Calculated properties

- C2H4/Si(100)-(2×1) with OH and H on opposite ends of each dimer and every OH on the same side of the row, coverage 0.85 × 10¹⁴ cm⁻², molecular state: r2SCAN+rVV10 (remark: at best metastable, as a reacted form is lower in r2SCAN+rVV10) min. nonbonded d(C···H), C in adsorbate, H in surface 2.26 angstrom, largest Δr(C–C) upon adsorption 0.004 angstrom, largest C-H bond length change, adsorbed minus free molecule 0.001 angstrom
- AuMe3(PMe3) adsorbed on α-cristobalite SiO2(101) with 4.9 single silanols per nm², coverage 0.61 per nm², intact: r2SCAN+rVV10 min. nonbonded d(C···H), C in adsorbate, H in surface 2.12 angstrom, largest Au-P bond length change, adsorbed minus free molecule 0.016 angstrom
- CoCp(CO)2 adsorbed on Ge(100)-(2×1), with one H on each dimer atom, coverage 0.78 × 10¹⁴ cm⁻², molecular state: r2SCAN+rVV10 min. nonbonded d(C···H), C in adsorbate, H in surface 2.72 angstrom, largest Co-C bond length change, adsorbed minus free molecule 0.030 angstrom, largest Δr(C–C) upon adsorption 0.017 angstrom
- C2H4 adsorbed on 4H-SiC(0001), with one OH on each top Si atom, coverage 1.02 per nm², intact: r2SCAN+rVV10 (remark: an idealized termination) min. nonbonded d(C···H), C in adsorbate, H in surface 2.53 angstrom, largest Δr(C–C) upon adsorption 0.001 angstrom, largest C-H bond length change, adsorbed minus free molecule 0.001 angstrom